Computed values

When Nb₄W (space group I4/m, no. 87) is calculated with r²SCAN, the density of states within about 0.2 eV of the Fermi energy is 1.133 states/eV per atom.
When V₄Fe₅Ge (space group P4/mmm, no. 123) is calculated with WC, the density of states within about 0.2 eV of the Fermi energy is 1.140 states/eV per atom, the degree of spin polarisation around EF is 63.64 % and the largest atomic spin magnetic moment is 1.002 Bohr magnetons.
When W₆InSn (space group Pm-3, no. 200) is calculated with LDA, the density of states within about 0.2 eV of the Fermi energy is 0.547 states/eV per atom.
We ran PBEsol on Ba2HfFeO6 (space group Fm-3m) and found that its density of states within about 0.2 eV of the Fermi energy is 0.402 states/eV per atom, its degree of spin polarisation around EF is -99.88 %, its GH is 110.2 GPa, its Hill-averaged Young's modulus is 274.5 GPa, its second-order elastic constant C11 is 331.5 GPa and its second-order elastic constant C12 is 104.1 GPa.
We ran HLE17 on Pt₂RhCo₄Ni (space group P4/mmm, no. 123) and found that its density of states within about 0.2 eV of the Fermi energy is 0.857 states/eV per atom, its degree of spin polarisation around EF is -70.33 % and its largest atomic spin magnetic moment is 1.947 Bohr magnetons.
We ran LDA on Co5CuAl4 (space group P4/mmm) (at 10 GPa) and found that its density of states within about 0.2 eV of the Fermi energy is 0.710 states/eV per atom and its largest atomic spin magnetic moment is 0.021 Bohr magnetons.
In experiments on unstrained MnAl (τ, P4/mmm), the ordered moment is 1.94 μB (for Mn). When MnAl (space group Pm-3m) (+1.5% uniaxial strain along [111]) is calculated with WC, the density of states within about 0.2 eV of the Fermi energy is 1.031 states/eV per atom, the mean Fermi velocity ⟨vF⟩ is 2.627 10⁵ m/s, the degree of spin polarisation around EF is -81.64 %, the largest atomic spin magnetic moment is 1.831 Bohr magnetons, the strain energy Es is 2.241 meV per atom and the σ (uniaxial, tension positive) is 3.827 GPa.
When a sheet of TaMoS2Se2 (+1% uniaxial strain along a shortest lattice vector) is calculated with PBEsol, the density of states within about 0.2 eV of the Fermi energy is 0.548 states/eV per atom, the strain energy Es is 1.056 meV per atom and the σ2D (uniaxial, tensile positive) is 1.100 N/m.
We ran SCAN on CO2 (space group Fm-3m) and found that its density of states within about 0.2 eV of the Fermi energy is 0.648 states/eV per atom and its mean Fermi velocity ⟨vF⟩ is 4.103 10⁵ m/s.
We ran mBEEF on RuTi₂O₆ (space group P312, no. 149) (+0.75% (0001) biaxial strain) and found that its density of states within about 0.2 eV of the Fermi energy is 0.307 states/eV per atom, its degree of spin polarisation around EF is -99.47 % and its largest atomic spin magnetic moment is 1.370 Bohr magnetons.
We ran AM05+SOC on Mn₂Ge (space group P-62m, no. 189) and found that its density of states within about 0.2 eV of the Fermi energy is 0.589 states/eV per atom, its largest atomic spin magnetic moment is 2.957 Bohr magnetons and its maximum on-site orbital magnetic moment (absolute value) is 0.015 Bohr magnetons.
When ScBi₂Se₄ (space group R-3m, no. 166) is calculated with vdW-DF3-opt1, the density of states within about 0.2 eV of the Fermi energy is 0.403 states/eV per atom.